First-principles data

crystal, symmetry, functional, remark, energy of mixing from InSc3Ag2 and InTi3Ag2 in the P4/mmm structure [meV/atom]
InScTi2Ag2, I4mm, hybrid DFT (HSE06), doubtful: the cell and its end members may not have kept one structure, 23.05
In2Sc5TiAg4, I4/mmm, DFT-PBEsol, doubtful: the cell and its end members may not have kept one structure, 26.66